Computed values

formula, functional, Hf-C distance in the transition state (breaking bond) [Å], magnitude of the transition state's imaginary frequency (rigid slab) [cm-1], net Bader charge on the adsorbate in the transition state [e], zero-point correction to the forward barrier [eV]
reaction Hf(CH3)Cp2* → Hf(CH3)(Cp)* + (Cp)* on Hf/N-terminated HfN(100), rev-vdW-DF2, 3.34, 71, -0.69, -0.13